First-principles data

formula & case & theory & remark & calculated ε̄_p(min) − E$_{V}$ of the in-gap Tl p level, minority spin [eV] & calculated lower edge of the minority-spin Tl p in-gap level relative to the valence band maximum [eV] & calculated top of the minority-spin Tl p level in the gap above the valence band edge [eV] & filling of the minority-spin Tl p level in the gap [%] & percentage of the minority-spin Tl p in-gap level residing on the Tl atom [%] \\
\hline
SiC (polytype 4H, P63mc) with 7.6×10²⁰ cm⁻³ of Tl impurities at 1.56% occupancy of the C sublattice & r2SCAN cell dimensions of the dopant-free crystal, periodic neutral dopants, h site 4-fold coordinated by Si, local point group 3m, spin-orbit effects excluded & r²SCAN & not checked against measurements; another form is close in energy, and other methods may prefer it & 1.62 & 1.25 & 2.01 & 67 & 31 \\